triclinic C5H15Cl2NPW (P-1, no. 2) by r2SCAN+rVV10 -> formation energy from the elements -0.32 eV atom⁻¹
tetragonal Ta-Nb-Al compound TaNb14Al (P4/mmm, no. 123) by r2SCAN meta-GGA -> formation energy from the elements -0.04 eV atom⁻¹